compound  symmetry  case  theory  remark  result
diamond cubic Si  Fd-3m  Pt on Si's site next to interstitial Na, net spin 1 μB at charge +2 and 0 μB at charge +1  HISS  the spin is unsure; the pair isn't bound at some charges; other motions may carry the capture; the carrier changes its orbital on the way; such barriers missed their lab check, and real ones can be far lower  Marcus-theory energy barrier to electron capture, initial charge +2 1.97 eV
α-aluminium oxide  R-3c  Y_Al defect, net spin 1 μB at charge +1 and 0 μB at charge 0  DD-r2SCAN  the carrier changes its orbital on the way; such barriers missed their lab check, and real ones can be far lower  ΔE_b for h⁺ capture (Marcus), initial charge state 0 0.01 eV
monoclinic HfO2  P21/c  Br on O's site, on the O site with 3 Hf neighbours at a mean 2.08 Å, net spin 0 μB at charge +3 and 1 μB at charge +2  HISS  it has rearranged away from the named sites; a lower electronic state was found; one charge is never the lowest (negative U); such barriers missed their lab check, and real ones can be far lower  Marcus-theory energy barrier to electron capture, initial charge +3 0.36 eV
monoclinic zirconium oxide  P21/c  Hg_Zr defect, net spin 1 μB at charge -1 and 0 μB at charge -2  HSE06 hybrid DFT  one charge is never the lowest (negative U); the host also self-traps holes; such barriers missed their lab check, and real ones can be far lower  ΔE_b for h⁺ capture (Marcus), initial charge state -2 0.06 eV
4H-SiC  P63mc  Au on Si's site, on the hexagonal site of Si, net spin 3 μB at charge 0 and 2 μB at charge -1  DD-r2SCAN  such barriers missed their lab check, and real ones can be far lower  Marcus-theory energy barrier to electron capture, initial charge 0 2.11 eV; classical hole trapping barrier from configuration-coordinate potential energy curves, defect charge -1 before capture 2.23 eV; ΔE_b for h⁺ capture (Marcus), initial charge state -1 1.97 eV
β-gallia  -  Li_Ga defect, on the Ga site with 4 O neighbours at a mean 1.84 Å, net spin 3 μB at charge +1 and 2 μB at charge 0, in a metastable form at charge 0  DD-r2SCAN  the spin is unsure; such barriers missed their lab check, and real ones can be far lower  Marcus-theory energy barrier to electron capture, initial charge +1 0.97 eV
quartz (silicon dioxide)  P3221  Y_Si defect, net spin 2 μB at charge +1 and 1 μB at charge 0  HSE06 hybrid DFT  it has rearranged away from the named sites; the same atoms are lower as another defect; the carrier changes its orbital on the way; such barriers missed their lab check, and real ones can be far lower  ΔE_b for h⁺ capture (Marcus), initial charge state 0 0.04 eV
beta-trisilicon tetranitride  P63/m  H_i–O_i, net spin 1 μB at charge 0 and 0 μB at charge -1, in a metastable form at charge -1  HSE06 hybrid DFT  one charge is never the lowest (negative U); from an extrapolated curve; such barriers missed their lab check, and real ones can be far lower  Marcus-theory energy barrier to electron capture, initial charge 0 1.69 eV; classical hole trapping barrier from configuration-coordinate potential energy curves, defect charge -1 before capture 0.00 eV; ΔE_b for h⁺ capture (Marcus), initial charge state -1 0.00 eV